Computed values

## InGaSeTe, freestanding sheet, two layers, parallel, Se over Ga
r²SCAN+rVV10 results
remark: doubtful
electron affinity: 3.6 eV